amorphous Si$_{3}$N$_{4}$ surface with 4.3 NH$_{2}$ nm⁻² and 4.3 NH nm⁻², full inhibitor layer of methanethiol (bound by MeSH + NH2* → CH3S* + NH3), 1.16 nm² cell, 3.4 molecules per nm²
functional: r²SCAN+rVV10
remark: one patch of a glass that a learned potential made; the slab has a lower form; this layer may not form
slab HOMO energy vs. vacuum: -5.14 eV
energy of the slab's lowest empty electronic level with the vacuum level at zero: -1.33 eV

hexagonal Ru (P6$_{3}$/mmc), H–vacancy complex, vacancies in equilibrium, under 1 bar of H2, if no compound forms
functional: r²SCAN+rVV10 on rescaled r²SCAN geometries
remark: not checked against measurements
log10 of the hydrogen solubility (atoms per host atom) at 100 °C: -39.7
log10 of the hydrogen solubility (atoms per host atom) at 400 °C: -23.4
log10 of the hydrogen solubility (atoms per host atom) at 800 °C: -15.8

Ti-doped monoclinic Hf$_{0.5}$Zr$_{0.5}$O$_{2}$ (P21/c) with 12.5% of cation sites substituted, clamped to the polar phase's (001) plane at +2% biaxial strain, in its own lowest orientation, one quasi-random Hf14Zr14Ti4O64 cell
functional: r²SCAN+rVV10
remark: not checked against measurements
calculated band gap (counting any defect levels): 3.4 eV

Si-O cleavage by aqueous HF/CH3COOH in a Si(OSiH$_{3}$)$_{3}$-OH cluster representing SiO$_{2}$, 3 further explicit waters, etchant at 1 mol/L, its parts already together, associative path
functional: ωB97M-V/C-PCM//B3LYP-D4
remark: this method missed its lab check; the change with temperature is unreliable
base-10 logarithm of the per-bond Eyring rate in s⁻¹ at 80 °C and a pre-associated etchant concentration of 1 mol L⁻¹: 1.7

gas-phase reaction TaCl4(SH) → TaCl4 + SH
functional: a collision-limit estimate on ωB97M(2)//PBE0-D3(BJ)
remark: not checked against measurements
log10 of the upper-bound first-order rate constant (s⁻¹) in the high-pressure limit at 200 °C: -13.0
log10 of the upper-bound first-order rate constant (s⁻¹) in the high-pressure limit at 300 °C: -7.7
log10 of the upper-bound first-order rate constant (s⁻¹) in the high-pressure limit at 400 °C: -3.9

EtNH2 adsorbed on bare TiN(100), coverage 0.86 per nm², intact
functional: r²SCAN+rVV10
deformation energy of the substrate: 0.07 eV
adsorbate preparation energy: 0.01 eV
interaction energy between the deformed adsorbate and the deformed surface: -1.23 eV
nonlocal dispersion contribution to the adsorption energy: -0.27 eV

V_O in a-In-Ga-Zn-O (In:Ga:Zn = 3:2:1), 174-atom sample no. 5
functional: HISS
remark: a learned potential made the glass; not checked against measurements
percolation threshold energy for long-range hopping above the most stable site, charge state +2: 1.31 eV

amorphous Al$_{2}$O$_{3}$ with 7.2 OH groups/nm², surface O atom (bonded to H and Al, and to Si of the adsorbate; 0.2 Å below the adsorbate-free surface's top heavy atom) beside intact adsorbed SiH2Cl2, coverage 0.90 per nm²
functional: r²SCAN on r²SCAN+rVV10 geometries
remark: one small patch, and a learned potential made the glass; the surface is metastable, as it has a lower form; a bond of the surface opens
ground-state partial charge on O from Bader analysis: -1.46 e
atoms-in-molecules (AIM) charge on O with the core vacancy present and its charge counted: -0.91 e

a-InGaZnO (In:Ga:Zn = 5:1:6), O atom (bonded to 3 In and 1 Zn; 2.94 Å from the defect) at interstitial H (charge -1; as a hydroxyl; nearest metals Zn at 2.4 Å, Zn at 2.5 Å, In at 2.7 Å, Zn at 2.9 Å and Zn at 3.3 Å)
functional: HSE06 on r²SCAN geometries
remark: such values missed their lab check; a learned potential made the glass; it may ionize in a larger cell; metals trap two of the electrons, and in HSE06 such forms are almost never as stable as charge +1
NQCC C_Q for ¹⁷O: -2.56 MHz

amorphous In-Ga-Zn oxide (In:Ga:Zn = 2:1:1), O atom (bonded to 2 Ga and 2 Zn; 2.86 Å from the defect) at an O vacancy holding one H (charge +1; as H on metal; the missing O was bonded to 1 Ga and 2 Zn; nearest metals Ga at 1.9 Å, Zn at 2.0 Å, Zn at 2.8 Å, Zn at 3.0 Å and Zn at 3.3 Å)
functional: LAK on r²SCAN geometries
remark: such values missed their lab check; a learned potential made the glass; the sign means little, as η is near 1
NQCC C_Q for ¹⁷O: 2.11 MHz

reaction Rh(acac)(CO)2* → Rh(CO)2* + acac* on Rh(111) precovered with 23.5 B per nm², 1.57 nm² cell, acac: acetylacetonate
functional: harmonic transition-state theory on rev-vdW-DF2
remark: this method missed its lab check on clean surfaces' barriers; the layer has a lower arrangement that the search missed; the saddle has no imaginary mode on a rigid slab; the surface itself rearranges; the search may have missed a lower arrangement of the layer; may be too fast, as any rise to the separated fragments isn't counted
log10 of the reaction probability per gas-surface collision at 300 °C: 0.0

low-density a-InGaZnO$_{4}$ (ρ = 5.53 g/cm³), O atom (bonded to 2 Ga and 1 Zn; 3.79 Å from the defect) at interstitial H (charge +1; as a hydroxyl; nearest metals Zn at 2.5 Å, Ga at 2.5 Å, Zn at 2.5 Å, Ga at 2.7 Å and Zn at 3.0 Å)
functional: r2SCAN
remark: not checked against measurements; a learned potential made the glass; without the cell's charged background, about 0.2 eV higher per unit of positive charge; with the core hole its sign may differ
initial-state O 1s core-level binding energy shift relative to the O average in the defect-free film: 0.70 eV
initial-state contribution to the O 1s binding energy shift, referenced to the same atom with no defect present: 0.38 eV

reaction Al(CH3)3F* → Al(CH3)3* + F* on Al-terminated RuAl(100) precovered with 16.7 F per nm², 1.07 nm² cell
functional: rev-vdW-DF2
remark: this method missed its lab check on clean surfaces' barriers; the surface itself rearranges; an adsorbed state may be short-lived; the barrier may be far too high, as the path may not begin at the reactant's lowest pose; the saddle has no imaginary mode on a rigid slab; the layer rearranges into a higher form than its reference, and a lower one may exist; the search may have missed a lower arrangement of the layer
transition-state energy relative to the adsorbed reactant: 0.68 eV
E$_{TS}$ − E(separately adsorbed products): 0.59 eV

clean Si(001)-2×1 with rebonded SB steps, reaction GeH4(g) → GeH3* + H* (dissociative adsorption) at two neighbouring rebonded atoms at a step's foot (bare Si and bare Si), 4.73 nm² cell
functional: r²SCAN+rVV10
remark: not checked against measurements; other bonds change too; the steps were kept buckled, though a level form with spins is lower in some methods
E$_{ads}$ before reaction (negative = bound): -0.55 eV

Si-terminated TaSi$_{2}$(10$\bar{1}$2) slab with one Br atom substituted for Si in its uppermost atomic plane, Br relaxes off the site
functional: RPBE on rescaled rev-vdW-DF2 geometries
remark: the same calculation in rev-vdW-DF2 missed its lab check on pure metals
substitution energy of Br for Si (Br referenced to gas-phase HBr minus ½ H$_{2}$, Si to solid Si): -0.54 eV
segregation energy ΔE$_{seg}$ referenced to a like site 4.2 Å beneath the surface (negative values favour this site): -4.58 eV

reaction CoCp(CO)2* + H* → Co(CO)2* + CpH* on Co/Si-terminated CoSi(100)
functional: rev-vdW-DF2
remark: this method missed its lab check; only an estimate, as no saddle converged
reaction barrier referenced to the separately adsorbed reactants: 1.15 eV

amorphous In-Ga-Zn oxide (In:Ga:Zn = 4:2:3), H atom (neighbours In at 1.82 Å (which has 5 O), In at 2.03 Å (5 O), Ga at 2.15 Å (4 O); nearest O at 2.24 and 2.32 Å) at interstitial H (charge -1; as H on metal; nearest metals In at 1.8 Å, In at 2.0 Å, Ga at 2.1 Å, In at 2.6 Å and In at 3.5 Å)
functional: HSE06 on r²SCAN geometries
remark: such values missed their lab check, which had only other elements; a learned potential made the glass; usually not the lowest form at this charge
C_Q(²H): 0.044 MHz
asymmetry parameter η of the electric field gradient tensor: 0.60

H$_{3}$O⁺-mediated hydrolytic cleavage of the Si–Si bond in the silicon model cluster Si(SiH$_{3}$)$_{2}$(OH)-SiH$_{3}$ in aqueous acid, 3 further explicit waters, etchant at 1 mol/L, direct path with no adduct
functional: B3LYP-D4/C-PCM
remark: this method missed its lab check; probably too high, as the hydronium must stay beside the bond
free-energy increase ΔG at 25 °C between the two states identified by ωB97M-V as setting the barrier: 168.4 kJ/mol

clean AlN(10-10), band of the free N-H stretch of weakly hydrogen-bonded NH2 bonded to Al and N (one mode per cell) at the reacting site after the step N2H4(g) → N2H3* + H* (at two bonded surface atoms (bare Al and bare N)), 1.2 nm² cell
functional: PBEsol
remark: the product may have lower forms
harmonic frequency: 3349 cm⁻¹

oxygen-deficient Al-doped rutile TiO$_{2}$ (2 Ti-site Al and 1 O vacancy in 16 f.u.), lowest arrangement found, (101) film clamped to the lattice of SnO2, space group P1, the ideal rutile cell's axes
functional: PBEsol
remark: the same calculation in PBEsol on the r2SCAN+rVV10 structure missed its lab check; the rutile cell can't hold a distortion that may lower it; for one orientation of the dopants
optical dielectric constant along the a axis: 5.52
optical dielectric constant along the b axis: 5.48
ε$_{∞}$ along c: 7.06

Si dangling bond (backed by three N) with added Br near the interface of SiO2 on Si3N4, 2.0 Å into the amorphous Si3N4 from interface 1
functional: HSE06
remark: one site in one model
total spin moment in charge state 0: 0.00 μ_B
shortest bond length of the Br atom, to Si, charge state 0: 2.204 Å
IAO charge of the Br atom, charge state 0: -0.19 e

TiSi2 (Fddd), Pt migration by the vacancy mechanism, on Si's site, paired with a vacancy of Si, axes a < b < c
functional: optB86b-vdW on r²SCAN geometries
remark: not checked against measurements; an upper bound; activation energies built on it missed their lab check
migration energy along [1$\bar{1}$0]: 1.13 eV
upper bound on the 3D migration barrier: 1.22 eV
E$_{saddle}$,max (solute hops) − E$_{min}$ (solute–vacancy pair): 0.77 eV

CoSi$_{2}$, A-type step on the (111) surface, fluorite structure, unreconstructed, terrace ending in a whole Si-Co-Si layer, one layer high, from the vicinal (223) surface with terraces 15.2 Å wide, lowest-energy edge termination in PBEsol at midway chemical potentials, whose least coordinated atom is Si with 5 neighbours, with 1 more Si atom per period than the crystal and its terraces would have, for the Si atom with 7 neighbours within 2.76 Å
functional: PBEsol
displacement u$_{⊥}$ from the bulk lattice site (normal to the vicinal plane, positive outwards): -0.09 Å
average bond length change relative to bulk: -2.3 %

a-InGaZnO (In:Ga:Zn = 3:1:2), O atom (bonded to 3 In; 3.76 Å from the defect) at interstitial H (charge -1; as a hydroxyl; nearest metals Ga at 2.4 Å, In at 2.6 Å, In at 2.7 Å, Zn at 3.3 Å and In at 3.6 Å)
functional: LAK on r²SCAN geometries
remark: such values missed their lab check; a learned potential made the glass; it may ionize in a larger cell; metals trap two of the electrons, and in HSE06 such forms are almost never as stable as charge +1
NQCC C_Q for ¹⁷O: 5.31 MHz